{"compound": "BaTaO2N", "space_group": "P4/mmm", "method": "HSE06", "complexity factor of the electrons in HSE06": 1.1, "electron mass in HSE06, in the lightest direction [mₑ]": 0.38, "electron mass in HSE06, in the heaviest direction [mₑ]": 0.41, "least vertical distance from the electrons' band to the next, near its edge, in HSE06 [eV]": 0.03, "assured complexity factor of the electrons in HSE06": 1.1, "assured density-of-states mass of the electrons in HSE06 [mₑ]": 0.41}